At the MS-B86bl level, monoclinic Ga5MgPt4 in Cm, #8 (under uniaxial strain of -1% in the [001] direction) shows a density of electronic states g(E) within roughly 0.2 eV on either side of the Fermi level of 0.252 states/eV per atom.

At the HISS level, tetragonal Ir2NpGe2 in I4/mmm, #139 shows a density of electronic states g(E) within roughly 0.2 eV on either side of the Fermi level of 0.258 states/eV per atom, a spin polarization near the Fermi level of 7.85 % and a maximum atom-resolved spin moment of 3.842 μB.

At the PBEsol level, tetragonal ordered Cd0.25Zn0.75Pt in I4/mmm, #139 shows a density of electronic states g(E) within roughly 0.2 eV on either side of the Fermi level of 0.228 states/eV per atom.

At the r²SCAN level, Heusler SnCuNi2 (at a pressure of 4 GPa) shows a density of electronic states g(E) within roughly 0.2 eV on either side of the Fermi level of 0.504 states/eV per atom and a ⟨vF⟩ of 6.624 10⁵ m/s.

According to mBEEF, tetragonal Pd2V5 in I4/mmm, #139 has a density of electronic states g(E) within roughly 0.2 eV on either side of the Fermi level of 0.985 states/eV per atom.

According to r²SCAN, TiMo3 in Fm-3m (+3% biaxial strain in the (111) plane) has a density of electronic states g(E) within roughly 0.2 eV on either side of the Fermi level of 0.797 states/eV per atom, a ⟨vF⟩ of 5.533 10⁵ m/s, a strain energy of 22.41 meV per atom and an average in-plane normal stress (+ tensile, − compressive) of 8.288 GPa.

According to MS-PBEl, Ni2Se in Cmcm (+2% uniaxial strain along [001]) has a density of electronic states g(E) within roughly 0.2 eV on either side of the Fermi level of 1.021 states/eV per atom.

At the r²SCAN level, rhombohedral BiSr3O6 in R-3, #148 (under uniaxial strain of +1% in the [0001] direction) (remark: doubtful: the average over energy may be far from the value at the Fermi level itself, and can even change the other way) shows a density of electronic states g(E) within roughly 0.2 eV on either side of the Fermi level of 1.175 states/eV per atom.